Simulation summary

Within DD-PBE0 on HSE06 geometries, a carbon–silicon divacancy (V_C–V_Si) in 3C-SiC (F-43m) (3C polytype, charge -1, spin 1/2, about Cs symmetry, nucleus: C with 3 Si at 1.79 to 1.80 Å, 3.3 Å from the atom with the most spin, mean of 2 alike) is found to have a carbon-13 contact hyperfine coupling of 29.3 MHz, a b(¹³C) (where A∥ = a + 2b) of 7.81 MHz and a local spin population from Voronoi analysis of 0.086 electrons.
As on C's site in C (Fd-3m) (charge 0, spin 1/2, about C3v symmetry, nucleus: C with 4 C at 1.54 to 1.56 Å, 2.93 Å from the atom with the most spin, mean of 3 alike) was studied in HSE06 (remark: the cell is far too small for this state), where its carbon-13 contact hyperfine coupling equals 27.3 MHz, its b(¹³C) (where A∥ = a + 2b) equals 0.18 MHz, its local spin population from Voronoi analysis equals 0.008 electrons and its s contribution to the site's PAW-sphere spin magnetisation equals 0.003 electrons.